MS1 gives GaBNP (C2/m) a theoretical smallest direct gap of 2.178 eV.
MS-B86bl predicts that Al₃Ga₂As₃Sb₂ (1 0 0) (Imm2) (8.3 Å slab) has a theoretical smallest direct gap of 1.035 eV.
HSE12s predicts that the (100) surface of RbBaBr3 (Pmmn) (12.2 Å film) has a theoretical smallest direct gap of 5.091 eV.
WC predicts that SnPb₄S₄Te (112̄0) (R3m) (8.5 Å slab) (remark: doubtful: the cells may differ in a second way, such as a distortion that only some of them made, so their differences needn't come from the stated change) has a theoretical smallest direct gap of 1.136 eV.
GGA-PBEsol predicts that ZrZn₂F₈ (1 0 0) (C2/m) (9.4 Å slab) has a theoretical smallest direct gap of 4.906 eV.
r2SCAN meta-GGA predicts that the (001) surface of LaAs2 (P21/c) (20.3 Å film) has a theoretical smallest direct gap of 0.616 eV.
TM predicts that calcium dioxide (Pna2₁) has a theoretical smallest direct gap of 3.926 eV.
HSE06 hybrid DFT gives the (001) surface of Na2CdSiSe4 (I-42m) (9.9 Å film) a theoretical smallest direct gap of 0.660 eV.